Computed values

Within r²SCAN, GaO6Sn2Ta (R3) is found to have a cell volume per atom of 16.6 Å³/atom.
Within r²SCAN, a (011)-oriented LaNb2O6 surface (Pmma) is found to have a surface energy per unit area of 1.21 J/m^2.
Within r²SCAN, Co2CuHf3InSb2 (P3m1) is found to have a density of 10.62 g cm⁻³ and an E_coh per atom of 4.95 eV atom⁻¹.
L12 zirconium trialuminide (face: (1 1 1), rich: Al) was studied in r²SCAN, where its (111) surface energy γ for the lowest-energy termination at the aluminum-rich limit equals 1.08 J/m^2 and its WF of the (111) termination with the lowest surface energy at the Al-rich chemical potential limit equals 4.40 eV.
Ba2Bi3La2 (R-3m) was studied in r²SCAN, where its ΔH_f equals -1.11 eV atom⁻¹.
Pd13Tl3 (Pmm2) was studied in r²SCAN, where its magnetic moment equals 0.00 μB per atom.
Within r²SCAN, a (20-1)-oriented RuSi2 surface (C2/m) is found to have an electron work function of 5.10 eV.
Within G0W0 with spin-orbit coupling, Sb2Se2Te (R3m) is found to have a calculated band gap of 0.28 eV.
Within r2SCAN+rVV10, the (111) surface of Na3As (Fm-3m) (remark: may be polar) is found to have a surface energy per unit area of 0.63 J/m^2.
Within r²SCAN, BBi2Hf2 (P-3m1) is found to have a magnetic moment of 0.00 μB per atom.
Within r²SCAN, B3HfW2 (Cmcm) is found to have a B_0 of 303 GPa.
Within r²SCAN, BaGe3HfO9 (P321) is found to have a ΔH_f of -2.26 eV atom⁻¹.
Within r²SCAN, Pd2V (Immm) is found to have a magnetic moment of 0.00 μB per atom.
Within r2SCAN+rVV10, a (110)-oriented AgBa2Sb surface (Fm-3m) is found to have a surface energy per unit area of 0.61 J/m^2.
Within HSE06+D3, ClHIn2N2 (P-3m1) is found to have a magnetic moment of 0.00 μB per atom.
S8SnZr4 (R-3m) was studied in r²SCAN, where its modulus of rigidity equals 30 GPa and its Young's modulus of elasticity equals 73 GPa.
Within r²SCAN, BiAlO3 (R-3) (remark: without LO-TO splitting) is found to have a maximum zone-center phonon frequency (no LO-TO splitting) of 744 1/cm.
The (110) surface of Si15O8N14 (Pc) was studied in r²SCAN, where its surface energy per unit area equals 2.11 J/m^2.
a (021)-oriented Ga16NiO40Sn7 surface (Pmm2) (non-spin-polarized) was studied in GGA-PBEsol, where its surface energy per unit area equals 0.85 J/m^2.
Within r²SCAN, As4CuFe3Mn4 (P4/nmm) is found to have a density of 7.07 g cm⁻³, a formation energy ΔE_cp relative to the most competing phases of 15 meV per atom, an E_coh per atom of 3.81 eV atom⁻¹ and a total DOS at the Fermi energy of 0.20 per eV per atom.
Within r2SCAN+rVV10, Ag17Cu3 (P1) is found to have a ΔH_f of 0.06 eV atom⁻¹.
Within r²SCAN, the (001) surface of Ti5S8 (C2/m) (slab: large) is found to have a ΔE_Cl* (r2SCAN) of -2.33 eV, a *OH adsorption energy ΔE from r2SCAN of -1.96 eV and a ΔE(Cl*) − ΔE(OH*) computed with r2SCAN of -0.37 eV.
rutile titanium(IV) oxide (P42/mnm) (element: O, temperature: 1200, vacancies: 2) was studied in PET-MAD corrected by r2SCAN+U, by classical dynamics (remark: from simulated cells that differ widely), where its log10 of the O tracer diffusion coefficient (or its upper bound) at 1200 K with 2% O vacancies, from MD with a DFT-corrected potential equals -8.45 cm²/s, its logarithm of the oxygen ion conductivity (or its upper limit) at 1200 K with 2% vacancies on the oxygen sublattice equals -2.87 log₁₀ of S/cm and its Arrhenius barrier E_act for O diffusion at a vacancy fraction of 2% on O sites, by MD with a DFT-corrected force field equals 1.06 eV.
Within r²SCAN, Al4CoFe3 (P4/mmm) is found to have a B_0 of 146 GPa.